Crystal  Case  Theory  Remark  Result
clean NiAl(110) surface  Cl atom (bonded to Al, and to Al of the surface; one of 2 alike) of intact adsorbed AlMeCl2, coverage 1.08 per nm²  RPBE ΔSCF on r²SCAN+rVV10 geometries  not checked against measurements  core-level Cl 2p3/2 binding-energy shift (relative to Cl bonded to Al in gaseous AlMeCl2, after adding the adsorbate-free surface's work function) -2.30 eV
bare (100)-oriented silicon surface with asymmetric dimers in a primitive (2×2) pattern  Cl atom (in Cl5Si2; bonded to Si; Cl-Si 2.09 Å) of reacted Si2Cl6 (split into Cl5Si2 (on Si) and Cl (on Si)), coverage 0.85 per nm²  r²SCAN ΔSCF on r²SCAN+rVV10 geometries  not checked against measurements; other products may be lower  ΔEB(Cl 2p3/2) relative to Si-bonded Cl in Si2Cl6 gas -1.27 eV; Cl 2p3/2 binding-energy shift excluding final-state relaxation, relative to Cl bound to Si in gaseous Si2Cl6 0.60 eV; screening contribution to the Cl 2p3/2 binding energy shift with respect to Cl bound to Si in gaseous Si2Cl6 -1.87 eV
Ru(0001) (clean surface)  Cl atom (bonded to Si) of intact adsorbed SiCl2, coverage 0.99 per nm²  PBEsol ΔSCF on r²SCAN+rVV10 geometries  not checked against measurements; at best metastable, as a reacted form is lower  Cl 2p3/2 binding energy shift relative to Cl bonded to Si in gas-phase SiCl2 (work function of the adsorbate-free surface added) -2.25 eV
clean RuAl(110) surface  Cl atom (bonded to Si, and to Ru of the surface; one of 4 alike) of intact adsorbed Si2Cl6, coverage 1.00 per nm²  r²SCAN ΔSCF on r²SCAN+rVV10 geometries  not checked against measurements; at best metastable, as a reacted form is lower  Cl 2p3/2 binding energy shift relative to Cl bonded to Si in gas-phase Si2Cl6 (work function of the adsorbate-free surface added) -1.11 eV; ΔBE_initial(Cl 2p3/2) vs. Cl bonded to Si in Si2Cl6(g), with Φ of the adsorbate-free surface added 1.39 eV; electronic relaxation part of the work-function-corrected chlorine 2p3/2 XPS shift vs. Cl attached to Si in Si2Cl6 vapour (Φ of the adsorbate-free surface added) -2.50 eV